Calculated properties

compound, space group, functional, remark, result, observed
monoclinic Cr₂Mo₃O₁₂ (chromium molybdate), "C2/c, monoclinic", r2SCAN+U, -, calculated direct band gap 2.94 eV, -
monoclinic AlOsNF₆, "C2/m, monoclinic", r2SCAN+rVV10, -, calculated direct band gap 2.44 eV, -
γ-iron orthosilicate, "Fd3̄m, cubic", HSE06, -, calculated direct band gap 3.20 eV; ρ 4.85 g cm⁻³; energy relative to competing phases 27 meV/atom, density 4.85 g/cm³ (spinel)
monoclinic MgSi₈As₁₀, "C2/m, monoclinic", HSE06, -, calculated direct band gap 0.90 eV, -
monoclinic Sr₄Ca₂Hf₃O₁₀S₂, "P2₁/c, monoclinic", HSE06, -, calculated direct band gap 4.06 eV, -
orthorhombic Be₄TeS₃, "Pmn2₁, orthorhombic", HSE06, -, calculated direct band gap 3.99 eV, -
orthorhombic Cs₂AgVTe₄, "Fddd, orthorhombic", HSE06, -, calculated direct band gap 1.24 eV; calculated band gap with SOC 1.09 eV, -
orthorhombic CsSeH (cesium hydrogen selenide), "Pnna, orthorhombic", HSE06, -, calculated direct band gap 3.88 eV; calculated band gap with SOC 3.86 eV; ρ 3.98 g cm⁻³; energy relative to competing phases -75 meV/atom, -
monoclinic Ca₄(CN₂)N₂, "P2/m, monoclinic", HSE06, -, calculated direct band gap 2.72 eV; ρ 2.64 g cm⁻³; energy relative to competing phases 19 meV/atom, -
R-niobium pentoxide, -, HSE06, -, calculated direct band gap 4.44 eV, "Nb2O5 (orthorhombic, Pbam): band gap 3.5 eV"
monoclinic Mg₃Co₂O₆, "C2/m, monoclinic", r2SCAN+U, -, calculated direct band gap 2.63 eV, -
YSc3O6, Ia-3, HSEsol, -, calculated direct band gap 5.46 eV; calculated band gap with SOC 5.41 eV; ρ 4.32 g cm⁻³; energy relative to competing phases 34 meV/atom, -
trigonal NaRuO₃, "P3̄1c, trigonal", HSE06, -, calculated direct band gap 2.27 eV, -
CsAlSi4Te10, I-4, HSE06, -, calculated direct band gap 2.39 eV; calculated band gap with SOC 2.34 eV, -
monoclinic Bi₉AuNb₄W₄O₃₆, "Pm, monoclinic", HSE06, -, calculated direct band gap 2.82 eV, -
TbYF6, P321, HSE06, 4f levels left out, calculated direct band gap 10.12 eV, -